Crystal & Space group & Case & Method & Calculated min. direct gap [eV] \\
\hline
Mg$_2$Cd$_3$S$_4$Se & R3m, no. 160 & (11$\bar{2}$0) surface, 6.2 Å film & HSE12s & 3.127 \\
ordered K$_{0.2}$Na$_{0.8}$I & Immm, no. 71 & - & WC & 3.472 \\